DFT results

Crystal & Space group & Case & Functional & Remark & Isotropic ¹³C hyperfine coupling constant [MHz] & b(¹³C) (where A∥ = a + 2b) [MHz] & Voronoi spin population of the atom [electrons] \\
\hline
3C-SiC & - & Mg_Si center, 3C polytype, charge 0, spin 1, about C3v symmetry, nucleus: C with 4 Si at 1.88 to 1.89 Å, 2.92 Å from the atom with the most spin, mean of 6 alike & DD-PBE0 on HSE06 geometries & - & 4.68 & 2.74 & 0.049 \\
C & Fd-3m & Mg_C–Va_C complex, charge -1, spin 3/2, about C2h symmetry, nucleus: C with 3 C at 1.50 to 1.51 Å and 1 Mg at 2.06 Å, 2.77 Å from the atom with the most spin, mean of 2 alike & DD-PBE0 on HSE06 geometries & the ground state is unsure & 27.5 & 9.13 & 0.238 \\